Computed values

[optB88-vdW] ordered Cs₀.₇₅Li₀.₂₅F [Pm3̄m]: mean electron effective mass = 0.55 m_e
[PW91] perovskite potassium magnesium trifluoride [Pm3̄m], at 9 GPa: mean electron effective mass = 0.52 m_e
[PBE] Cd₂CaAs₂ [P3̄m1], using the CaZn₂As₂ cell parameters: mean electron effective mass = 0.08 m_e
[PBE] ordered KI₀.₅Cl₀.₅ [P4/mmm]: mean electron effective mass = 0.40 m_e